Calculated properties

crystal & space group & method & density ρ [g/cc] & E_hull (compound itself excluded from the hull) [meV atom⁻¹] & cohesive energy (E_coh) [eV per atom] & N(E_F) [per eV per atom] \\
\hline
EuY2Pt2 & No. 148 & r²SCAN & 9.59 & 43 & 5.41 & 0.85 \\